DFT results

| Crystal | Space group | System | Method | Formation energy with Fermi level in mid gap [eV] |
|---|---|---|---|---|
| AlICl6 | No. 4 | Cl-site vacancy, site 2a at 0.2 0.04 0.32, in equilibrium with the phases into which the crystal would decompose | r2SCAN+rVV10 with HSE06 band edges | 0.88 |